bare p(2×2)-reconstructed Si0.5Ge0.5(100) surface with buckled dimers, one impact of a neutral 35 eV Ar atom, incident along the normal, aimed at a point 0.1 Å from the highest atom, which is Ge, on a line that passes 0.09 Å from Ge at the top and 1.84 Å from Ge 1.7 Å below the top, slab at 0 K by r2SCAN molecular dynamics (remark: one trajectory, not a mean) => nearest approach of the impinging particle to any germanium atom 1.39 angstrom, nearest approach of the impinging particle to any silicon atom 3.16 angstrom, maximum recoil energy of any Si target atom 8.28 eV, maximum recoil energy of any Ge target atom 29.65 eV